Calculated properties

MgAl in Cmcm / r²SCAN / volume 19 Å³/atom
Cu2RuGa in P4/mmm / r²SCAN / net moment 0.2 μB/atom
Ta4BSe5 in C2/m / r²SCAN / absorption of a small sphere in water (400 to 700 nm) 14 μm²/μm³ / absorption of a small sphere in water (700 to 1350 nm) 3.8 μm²/μm³
FePd6Au in P4/mmm / r²SCAN / absorption of a small sphere in water (400 to 700 nm) 15 μm²/μm³ / absorption of a small sphere in water (700 to 1350 nm) 3.3 μm²/μm³
La4PtAl12 in Im-3m / r²SCAN / permittivity at 633 nm (ε1) -2.9 / permittivity at 633 nm (ε2) 27
Tl2CrF5 in P4/mmm / r²SCAN+U shifted to the HSE06 gap / refractive index at 589 nm (across c) 1.70 / refractive index at 589 nm (along c) 1.71
CmP5 in P21/m / HSE / calculated least direct gap 0.60 eV / calculated band gap with spin-orbit coupling 0.57 eV
CaY2GaO in P4/mmm / r²SCAN / nearest neighbours (Ca–O) 2.34 Å / nearest neighbours (Y–O) 2.36 Å / nearest neighbours (Y–Ga) 3.32 Å
Hf2NiB2 in Cmmm / r²SCAN / field gradient Vzz (Hf) -6.85 ×10²¹ V/m² / field gradient's asymmetry (Hf) 0.01 / quadrupole coupling size (Hf) 558 MHz / highest NQR line (Hf) 120 MHz / field gradient Vzz (Ni) -2.68 ×10²¹ V/m² / field gradient's asymmetry (Ni) 0.20
RhPt2Au in P4/mmm / r²SCAN / site moments (Rh) 1.21 μB / site moments (Pt) 0.38 μB
ZnNi3O7 in R-3 / r²SCAN+U / shear modulus 49.7 GPa / Young's modulus 131 GPa / Poisson ratio 0.32 / density 5.32 g/cm³ / hydrostatic bulk modulus 105 GPa / universal anisotropy index 6.7
NaCuHfSe2S in Cmcm / r²SCAN / calculated least direct gap with spin-orbit coupling 0.74 eV